DFT results

RuCoBa$_{2}$O$_{6}$ (I4/mmm, No. 139); r2SCAN+U; mass per unit volume 6.79 g cm⁻³; formation energy ΔE$_{cp}$ relative to the most competing phases 30 meV atom⁻¹; DOS at E$_{F}$ 0.34 per eV per atom
AuPbI$_{3}$ (R-3, No. 148); r2SCAN+rVV10; mass per unit volume 6.90 g cm⁻³; formation energy ΔE$_{cp}$ relative to the most competing phases 59 meV atom⁻¹; crystal binding energy relative to isolated atoms 2.65 eV/atom
RhLaGe$_{3}$ (I4mm, No. 107); DFT-r2SCAN; mass per unit volume 7.69 g cm⁻³; formation energy ΔE$_{cp}$ relative to the most competing phases -55 meV atom⁻¹; crystal binding energy relative to isolated atoms 5.00 eV/atom; DOS at E$_{F}$ 0.31 per eV per atom
perovskite RbMnF3 (Pm-3m); r2SCAN+U; mass per unit volume 4.29 g cm⁻³; formation energy ΔE$_{cp}$ relative to the most competing phases -35 meV atom⁻¹ [experiment: density 4.3 g/cm³ (298 K, X-ray density)]